Within r²SCAN, grain-boundary Zr in bcc W, S3 (112)[1-10] symmetric tilt boundary (solute concentration at the boundary of 1 atom/0.74 nm²) (remark: not checked against measurements) is found to have a free-surface segregation energy from a substitutional site in bulk W (negative if bound) (solute at its most stable site on either fracture surface) of -1.55 eV.
Sn-segregated W(001)/TiN(001) coincidence interface (A = 0.80 nm² per solute, coincidence lattice of 8:9 surface meshes, azimuthal rotation 45°, TiN strained by -0.2% and -0.2%) was studied in r²SCAN (remark: not checked against measurements; an idealized interface, with no sites tried inside the TiN), where its free-surface segregation energy from a substitutional site in bulk W (negative if bound) (solute on the W fracture surface) equals -4.29 eV.